| crystal | space group | system | method | calculated VBM–CBM gap [eV] |
|---|---|---|---|---|
| WMoSeSTe2 | P3m1 | 1 + 1 superlattice | r2SCAN | 0.53 |